Computed values

When TiGeTe4 in Cmc21 is calculated with r²SCAN + SOC (remark: The undoped crystal's own electrons and holes change the coefficient by 10 μV/K or more up to 10¹⁸ per cm³ at 300 K, up to 10¹⁹ at 600 K and up to 10²⁰ at 900 K, and the second set's often at heavier doping and lower temperature too. Those values hang on the gap, and on giving electrons and holes the same relaxation time. r2SCAN usually makes a gap too narrow. HSE06 gives these bands a gap of 0.61 eV), the intrinsic S at T = 300 K (DOS scattering model) is 290 μV K⁻¹, the intrinsic S at T = 600 K (DOS scattering model) is 146 μV K⁻¹ and the intrinsic S at T = 900 K (DOS scattering model) is 103 μV K⁻¹.
We ran r2SCAN meta-GGA on Ag2Al2SeS3 in C2 and found that its ν of the strongest IR band is 438 cm^-1, its integrated intensity of the strongest infrared absorption band is 736 km/mol, its total IR intensity is 2773 km/mol and its highest infrared-active longitudinal optical mode frequency is 486 cm^-1.
We ran r²SCAN + SOC on electrons as charge carriers in tetragonal AlInSb2 in I-42d, tetragonal (remark: The undoped crystal's own electrons and holes change the coefficient by 10 μV/K or more up to 10¹⁸ per cm³ at 900 K, and the second set's often at heavier doping and lower temperature too. Those values hang on the gap, and on giving electrons and holes the same relaxation time. r2SCAN usually makes a gap too narrow. HSE06 gives these bands a gap of 1.15 eV) and found that its absolute Seebeck coefficient S(T = 600 K) at doping level N = 1e+18 cm⁻³ is -508 μV K⁻¹, its absolute Seebeck coefficient S(T = 600 K) at doping level N = 1e+19 cm⁻³ is -324 μV K⁻¹, its absolute Seebeck coefficient S(T = 600 K) at doping level N = 1e+20 cm⁻³ is -168 μV K⁻¹ and its absolute Seebeck coefficient S(T = 600 K) at doping level N = 1e+21 cm⁻³ is -75 μV K⁻¹.
When electrons in In2S in P31m is calculated with HSE06 + SOC, the absolute Seebeck coefficient S(T = 900 K) at doping level N = 1e+18 cm⁻³ is 56 μV K⁻¹, the absolute Seebeck coefficient S(T = 900 K) at doping level N = 1e+19 cm⁻³ is 54 μV K⁻¹, the absolute Seebeck coefficient S(T = 900 K) at doping level N = 1e+20 cm⁻³ is 36 μV K⁻¹ and the absolute Seebeck coefficient S(T = 900 K) at doping level N = 1e+21 cm⁻³ is -87 μV K⁻¹.